Simulation summary

- hexagonal Cu1 Ge1 S7 Y3 (space group P6₃, no. 173), Zr dopant on an Y site: r2SCAN with HSE06 band edges no-phonon line energy for hole trapping by the defect in charge state 0 2.07 eV, relaxation energy E_rel (hole capture, initial charge 0) 0.30 eV, mean energy of the phonons coupled to hole capture by a centre of charge 0 28 meV, lower bound on the Huang–Rhys factor S for hole capture in charge state 0 10.7, classical NMP hole-capture barrier (initial charge state 0) 2.60 eV, free-to-bound emission peak (radiative hole capture, initial q = 0) 1.77 eV
- cubic rhodium (space group Fm-3m, no. 225), single sulfur impurity atom: r2SCAN meta-GGA (remark: it replaces Rh) E_sol relative to the pure solute element 1.15 eV, solution enthalpy at the solid solubility limit 2.33 eV, solute relaxation volume 0.1 Å³ per solute atom, strongest impurity–vacancy binding energy (vacancy on a neighbouring site) 0.85 eV
- rhombohedral barium arsenate (space group R-3m, no. 166), Gd dopant on a Ba site, 3a (0, 0, 0): r2SCAN with HSE06 band edges (remark: 4f levels left out) trap depth E_c − E_t (−/+) 2.01 eV
- purple bronze TlMo₆O₁₇ (10-12) surface, O-terminated, with O, O (out of TlO) and MoO beneath: r2SCAN meta-GGA work function φ 6.22 eV